1. LaGa₂(0001)/monoclinic molybdenum dioxide (010) interface, fit 2: r²SCAN+rVV10 W_sep 2.71 J m-2, shortest nearest-neighbour distance across the interface 2.18 Å, work function difference (LaGa₂ minus MoO₂) -2.72 eV
2. TiRu(111) contact on antimony trisulfide (100): r²SCAN+rVV10 with HSE06 band edges (remark: this method failed a lab check: a barrier's change between two metals on one substrate) electron Schottky barrier 1.01 eV, hole Schottky barrier 0.778 eV
3. Pm-3m Sr3BiN(110) on Fm-3m SrF2(111), fit 2: r²SCAN+rVV10 with HSE06 band edges barrier height for holes going from Sr₃BiN to SrF₂ 7.78 eV, barrier height for electrons going from SrF₂ to Sr₃BiN -0.564 eV
4. iridium(111) deposited on tetragonal zirconia-structured hafnium oxide (101): r²SCAN+rVV10 with HSE06 band edges electron Schottky barrier 3.11 eV